Calculated properties

I-42d AgGaS2(101) on I-42d AgAlTe2(101) was studied in r²SCAN+rVV10 with HSE06 band edges, where its valence offset (film less substrate) equals -0.70 eV and its conduction offset (film less substrate) equals -0.39 eV.
Within r²SCAN with HSE06 band edges, Si(110) covered by TaSi₂, with B segregation (remark: this method failed its lab check) is found to have an electron barrier of 0.42 eV and a hole barrier of 0.70 eV.
Within HSE06 + SOC, a GaSb/InAlSb (In content 43.75%) heterostructure grown on GaSb(001) is found to have an electron barrier from the first layer into the second of 0.423 eV, a hole barrier from the first layer into the second of 0.126 eV, a calculated first layer's gap of 0.589 eV and a calculated second layer's gap of 1.138 eV.
Within DFT-r2SCAN, crystalline Pt on amorphous HfSiO4 with 4.5 O/nm² between them (remark: a learned potential made the glass; this method failed its lab check) is found to have an effective work function of 6.380 eV.
GaAs(100) covered by TaSi₂ was studied in DFT-r2SCAN, where its interface energy equals 1.66 J/m².
a Cu₂SiS₃(010)/GeSb₂Te₄(0001) heterostructure was studied in r²SCAN+rVV10 with HSE06 band edges, where its valence offset (film less substrate) equals -0.76 eV.
Fe(110) on Ti-ended CaTiO3(010) (orthorhombic perovskite structure) was studied in r²SCAN+rVV10, where its spacing equals 1.56 Å.
InAlP₂(001) covered by NbCr₂ was studied in r²SCAN with HSE06 band edges (remark: this method failed its lab check), where its electron barrier equals 0.88 eV and its hole barrier equals 1.35 eV.
ScSe on GaAs(001) was studied in r²SCAN with HSE06 band edges (remark: this method failed its lab check), where its electron barrier equals 0.64 eV and its hole barrier equals 0.59 eV.
Within r²SCAN+rVV10 with HSE06 band edges, a SrMg₂As₂(0001)/Ge₂Sb₂Te₅(0001) heterostructure is found to have a valence offset (film less substrate) of 0.39 eV and a conduction offset (film less substrate) of 1.92 eV.
Zr3Mn on amorphous HfO2 was studied in DFT-r2SCAN (remark: a learned potential made the glass), where its work function of the parted electrode equals 3.357 eV and its unrelaxed work of separation equals 3.763 J/m².
Within r²SCAN+rVV10, the CoAl(110)/ReB₂(112̄0) (rhenium diboride structure) interface is found to have a work of separation of 4.47 J/m², a work of adhesion (at most twice the metal's surface energy) of 4.47 J/m², a contact angle of 48 degrees and a spacing of 1.81 Å.